First-principles data

KNaTiO3 (C2/c); r²SCAN+rVV10; heat of formation -2.7 eV per atom